First-principles data

compound  symmetry  system  method  lowest optical-branch frequency at the BZ center (negative for an imaginary mode) [1/cm]
InGaPAs  P3m1  -2.4% biaxial strain in the (0001) plane  GFN1-xTB (tight binding)  33.87